{"compound": "Ti3GeN2", "space_group": "P63/mmc, No. 194", "system": "(10-12) surface plane", "method": "DFT-r2SCAN", "surface energy [J/m²]": 1.8}
{"compound": "YCuZnAsP", "space_group": "P3m1", "system": "(0001) surface", "method": "DFT-r2SCAN", "remark": "may be polar", "surface energy [J/m²]": 0.7}
{"compound": "WP", "space_group": "I41md, No. 109", "system": "(112) surface plane", "method": "DFT-r2SCAN", "surface energy [J/m²]": 2.0}
{"compound": "antiperovskite Ca3BiN", "space_group": "Pm-3m", "system": "(211) surface", "method": "DFT-r2SCAN", "surface energy [J/m²]": 1.0}
{"compound": "ordered AlSb0.25As0.75", "space_group": "P-43m, No. 215", "system": "(100) surface plane", "method": "r²SCAN+rVV10", "surface energy [J/m²]": 1.2}
{"compound": "LaFe6Pt2InSb24", "space_group": "R-3, No. 148", "system": "(3-1-24) surface plane, treated as non-magnetic", "method": "DFT-r2SCAN", "surface energy [J/m²]": 1.0}
{"compound": "OF2", "space_group": "Imm2, No. 44", "system": "(013) surface plane", "method": "r²SCAN+rVV10", "surface energy [J/m²]": 0.1}
{"compound": "K2ZnV2O7", "space_group": "C2/c", "system": "(010) surface", "method": "r²SCAN+U", "surface energy [J/m²]": 0.3}
{"compound": "SrTi3O7", "space_group": "P21/m, No. 11", "system": "(001) surface plane", "method": "DFT-r2SCAN", "surface energy [J/m²]": 1.0}
{"compound": "γ-CuI", "space_group": "F-43m", "system": "(110) surface", "method": "r²SCAN+rVV10", "surface energy [J/m²]": 0.3}
{"compound": "ZrPtGe", "space_group": "F-43m, No. 216", "system": "(111) surface plane", "method": "DFT-r2SCAN", "surface energy [J/m²]": 1.8}
{"compound": "Zr2NbC3", "space_group": "P63/mmc", "system": "(10-10) surface", "method": "DFT-PBEsol", "surface energy [J/m²]": 2.4}
{"compound": "YBeSi", "space_group": "P63/mmc, No. 194", "system": "(11-28) surface plane", "method": "DFT-PBEsol", "surface energy [J/m²]": 1.8}
{"compound": "AgIn2AlTe4", "space_group": "P3m1, No. 156", "system": "(0001) surface plane", "method": "DFT-r2SCAN", "surface energy [J/m²]": 0.0}
{"compound": "LaCu2Ga8", "space_group": "I4/mmm", "system": "(116) surface", "method": "DFT-r2SCAN", "surface energy [J/m²]": 0.9}
{"compound": "MgInGa2", "space_group": "P4/mmm, No. 123", "system": "(100) surface plane", "method": "DFT-r2SCAN", "surface energy [J/m²]": 0.6}
{"compound": "BeGeN2", "space_group": "I-42d, No. 122", "system": "(112) surface plane", "method": "DFT-r2SCAN", "remark": "may be polar", "surface energy [J/m²]": 3.2}
{"compound": "SrBe11As2P6", "space_group": "I-4m2, No. 119", "system": "(109) surface plane", "method": "r²SCAN+rVV10", "surface energy [J/m²]": 0.7}
{"compound": "PtTl", "space_group": "P6/mmm, No. 191", "system": "(10-12) surface plane", "method": "DFT-r2SCAN", "surface energy [J/m²]": 0.7}
{"compound": "RbBa2GeO4F", "space_group": "I4/mcm, No. 140", "system": "(110) surface plane", "method": "DFT-r2SCAN", "surface energy [J/m²]": 0.7}
{"compound": "monoclinic Sr2CaWO6", "system": "(010) surface plane", "method": "DFT-r2SCAN", "remark": "perhaps lowered by a distortion", "surface energy [J/m²]": 1.1}
{"compound": "chalcopyrite-type CuPN2", "system": "(213) surface plane", "method": "DFT-r2SCAN", "remark": "may be polar", "surface energy [J/m²]": 1.6}
{"compound": "Li2Ti3Pd2CuIn3", "space_group": "I-4m2, No. 119", "system": "(114) surface plane", "method": "DFT-r2SCAN", "surface energy [J/m²]": 1.6}
{"compound": "ZnTiN2", "space_group": "Pna21", "system": "(320) surface", "method": "DFT-r2SCAN", "remark": "may be polar", "surface energy [J/m²]": 1.9}
{"compound": "Ti3Nb2C3N2", "space_group": "R3m, No. 160", "system": "(01-18) surface plane", "method": "DFT-r2SCAN", "surface energy [J/m²]": 2.5}
{"compound": "DyCoO3", "space_group": "Pnma", "system": "(001) surface, no spin", "method": "r²SCAN+U", "surface energy [J/m²]": 1.9}
{"compound": "MgBe4Se5", "space_group": "Cmc21", "system": "(530) surface", "method": "r²SCAN+rVV10", "surface energy [J/m²]": 0.6}
{"compound": "La14Ti12O45", "space_group": "P-3, No. 147", "system": "(10-10) surface plane", "method": "DFT-r2SCAN", "surface energy [J/m²]": 1.3}
{"compound": "Ti2Sn3O10", "space_group": "Pca21, No. 29", "system": "(110) surface plane", "method": "DFT-r2SCAN", "surface energy [J/m²]": 1.4}
{"compound": "Ca6SiBi2", "space_group": "P21/c, No. 14", "system": "(011) surface plane", "method": "DFT-r2SCAN", "surface energy [J/m²]": 0.5}
{"compound": "FeCoSi2", "space_group": "R3, No. 146", "system": "(01-15) surface plane", "method": "DFT-r2SCAN", "surface energy [J/m²]": 2.4}
{"compound": "Ba4LuYGa2O10", "space_group": "P-1, No. 2", "system": "(100) surface plane", "method": "DFT-r2SCAN", "surface energy [J/m²]": 0.9}